Simulation summary

With r²SCAN, we obtain for Ca2CrNbO6 (space group P21/c) a volume of 11 Å³ per atom. With r²SCAN, we obtain for the (100) surface plane of Hf2NiP (space group P21/m) (no spin) a work function of 4.3 eV. With r²SCAN, we obtain for N2ScTa (space group P63/mmc) a formation energy of -1.9 eV per atom. With r²SCAN, we obtain for the (221) surface plane of Co2Ni3Th (space group Cmmm) a surface energy of 2.0 J/m².